DFT results

PtTeSe2S2 (#1) by RPA@r2SCAN (remark: doubtful: it includes the strain energy of another functional's geometry) → PtTeSe4–PtTeS4 mixing energy (C2/m endmembers as reference) -1.930 meV atom⁻¹
ordered PtTeSe2.5S1.5 (#1) by HSEsol (remark: doubtful: it includes the strain energy of another functional's geometry) → PtTeSe4–PtTeS4 mixing energy (C2/m endmembers as reference) -5.171 meV atom⁻¹